Computed values

Formula; Space group; System; Method; Work function [eV]
LaY4Au5; P4/mmm; (110) surface, 5.0 Å film; r2SCAN+SOC; 3.19